{"formula": "niobium trisulfide", "sg": "#11", "xc": "r²SCAN, for the best-conducting or the mean polarisation", "energy of the lowest plasmon for the best-conducting or the mean polarisation [eV]": 8.74}
{"formula": "LiCuSb", "sg": "#129", "xc": "r²SCAN, for the best-conducting or the mean polarisation", "energy of the lowest plasmon for the best-conducting or the mean polarisation [eV]": 2.39}